[rev-vdW-DF2//r²SCAN+rVV10] clean GaP(110), etch step (*P)2(*PH)GaCl → the surface without it + GaCl(g) (GaCl leaving; once the site has reacted with 1 HCl), surface area of 1.25 nm² per cell (remark: not checked against measurements; it's only for a move to another site): reaction energy (to the adsorbed products, before desorption) = 1.55 eV
[rev-vdW-DF2] the reaction Cu(acac)2* → Cu(acac)* + acac* on Al/Cu-terminated η2-CuAl(001) (axes b < c < a), acac: acetylacetonate (remark: this method puts whole depositions too far uphill): reaction energy (each species adsorbed separately) = -1.12 eV
[RPBE//r²SCAN+rVV10] hydroxylated wurtzite ZnO(0001), with 5.6 bridging OH per nm², etch step *Zn + *OH + HCl(g) + H2O(g) → *Zn-Cl + H2O(g) + H2O(g) (HCl turning OH into H2O, with H2O as the proton's relay), 1.08 nm² cell (remark: not checked against measurements; other bonds change too; the polar slab has an unscreened field): reaction energy (from the separated reactants to the adsorbed products, before desorption) = -2.31 eV
[RPBE//rev-vdW-DF2] adsorbed Mo(CO)3 splitting into adsorbed Mo(CO)2 and CO on tetragonal MoSi2(110) with Mo/Si termination (remark: this method puts whole depositions too far uphill): reaction energy (each species adsorbed separately) = -0.49 eV